Calculated properties

bare β-Si3N4 (10-10) surface, C atom (in CH3; bonded to 3 H, and to Si of the surface; one of 2 alike) of reacted InMe3 (split into CH3In (on N) and 2 × CH3 (on Si)), adsorbate coverage of 0.76 per nm² by r2SCAN on r2SCAN+rVV10 geometries (remark: other products may be lower) → Bader charge of C (ground state) -0.73 e, Bader charge of C (with the core hole, counting its charge) -1.44 e, adsorbate's gain of Bader electrons with the core hole (which overstates the charge transfer) 0.22, range of the initial-state C 1s shifts over the like atoms (highest less lowest) 0.18 eV